First-principles data

| compound | symmetry | case | theory | remark | result | measured |
|---|---|---|---|---|---|---|
| Ni5SnSb | P4/mmm, No. 123 | at the lattice parameters of Pt5SnSb | r²SCAN | - | mean distance to the nearest neighbour 2.750 Å; mean distance from the Ni site to its first shell of neighbours 2.786 Å | - |
| TaPt2Se4Te2 | C2/m, No. 12 | - | rVV10 | - | mean distance from the Ta site to its 6 nearest neighbours 2.692 Å | - |
| Sn2GeSSe5 | P3m1, No. 156 | - | rVV10 | - | energy of formation -0.23 eV per atom | - |
| sodium oxide (Na2O) | Pnma, No. 62 | - | RPA@r²SCAN | - | energy of formation -1.38 eV per atom | Na2O (Fm-3m): formation enthalpy -414.22 kJ/mol (298.15 K) |
| PtAg3 | Pm-3m, No. 221 | - | LDA | - | volume 15.6 Å³ per atom | - |
| hexagonal cadmium selenide | - | -0.8% (11-20) biaxial strain | PET-OMAD-S (machine-learned potential) | - | mean lattice thermal conductivity at 300 K 7.587 W/(m K); lattice thermal conductivity across the c axis at 300 K 7.283 W/(m K); lattice thermal conductivity along the c axis at 300 K 8.196 W/(m K); mean lattice thermal conductivity at 300 K with a single isotope of each element 7.801 W/(m K) | unstrained CdSe (hexagonal, point group 6mm, P63mc): thermal conductivity 6.2 W/(m K) (single crystal, in the basal plane, 293 K), thermal conductivity 6.9 W/(m K) (single crystal, along c, 293 K); unstrained CdSe (wurtzite, P63mc): thermal conductivity 0.09 W/(cm K) (300 K) |
| Cs2CaCdBr6 | Fm-3m | - | LDA | - | calculated smallest direct gap 2.389 eV | - |
| MgIn2Se3S | P1 | - | r²SCAN | - | hole mass (harmonic mean over directions) 0.469 m_e; highest zone-centre vibration of the computed cell 328.1 cm⁻¹; energy of mixing from MgIn2Se4 and MgIn2S4 in the I-4 structure 1.936 meV/atom | - |
| TlIn3H4S4 | P1 | - | r²SCAN+D3(BJ) | doubtful: the result may have an error that comes from the set-up or the analysis | lowest optical phonon at the zone centre (negative if imaginary) -49.78 cm⁻¹ | - |
| Y2NiZn | P4/mmm | on the lattice of Y2AuZn | HSE | - | density of states within about 0.2 eV of the Fermi level 0.544 states/eV per atom; mean Fermi velocity 5.299 10⁵ m/s | - |
| WIr2In | P4/mmm, No. 123 | - | GGA-PBEsol | - | energy of formation -0.21 eV per atom | - |
| ordered Hg0.25Zn0.75Se | P-43m, No. 215 | - | r²SCAN-L | - | energy of formation -0.62 eV per atom | - |
| BeAgVO4 | I-4, No. 82 | - | MN15-L | doubtful | hole mass (harmonic mean over directions) 2.845 m_e | - |
| HgZnTe2 | I-42d | - | PET-OMAD-S (machine-learned potential) | - | volume 31.1 Å³ per atom | - |
| SrAl2HfO6 | R3 | - | HISS | - | calculated smallest direct gap 7.423 eV; shear modulus (Hill average) 106.3 GPa; Young's modulus (Hill average) 266.3 GPa; elastic constant C11 391.8 GPa; elastic constant C12 148.3 GPa; elastic constant C13 72.49 GPa | - |
| K2MgGeSeS3 | Cm, No. 8 | - | vdW-DF2 | - | energy of formation -1.26 eV per atom | - |
| ScCo3B2 | P6/mmm | +1% uniaxial strain along [11-20] | HSE | without LO-TO splitting | top optical phonon 655 cm⁻¹ | - |
| ZnPt2In | Pmm2, No. 25 | +1% (010) biaxial strain | HSE12 | - | calculated band gap 0.00 eV | - |
| Ba2CdB2O6 | C2/m | +1% uniaxial strain along [010] | PET-OMat-S (machine-learned potential) | - | energy relative to the unstrained cell 0.666 meV/atom; uniaxial stress, positive in tension 1.462 GPa | - |
| ordered PbCdS1.5Te0.5 | Cm, No. 8 | - | GGA-PBEsol | - | hole mass (harmonic mean over directions) 0.458 m_e; shear modulus (Hill average) 18.58 GPa; Young's modulus (Hill average) 50.04 GPa; Poisson's ratio (Hill average) 0.347; longitudinal speed of sound in a polycrystal 3.304 km/s; transverse speed of sound in a polycrystal 1.600 km/s | - |
| AuCu6Si | P-6m2 | - | TM | doubtful: it includes the strain energy of another functional's geometry | energy of formation -0.07 eV per atom | - |
| ordered NiGa0.5Al0.5 | P6_3/mmc, No. 194 | - | r²SCAN | - | volume 12.7 Å³ per atom | - |
| V4Rh | I4/m, No. 87 | - | r²SCAN | - | density of states within about 0.2 eV of the Fermi level 0.696 states/eV per atom | - |
| CsCdTlCl6 | P312, No. 149 | - | GW (G0W0 from HSE06) | - | calculated smallest direct gap 5.351 eV | - |